Crystal  Symmetry  Functional  Result
Mn5Co6Ga  Immm, No. 71  r²SCAN  magnetic moment per atom 1.67 μB per atom
wurtzite ZnS  P63mc, No. 186  the study of doping limits (r²SCAN, against HSE06's band edges)  n-type pinning energy below the CBM 0.20 eV; E_pin(p-type) − E_VBM -0.45 eV; max(n-type doping limit below CBM, p-type doping limit above VBM) 0.20 eV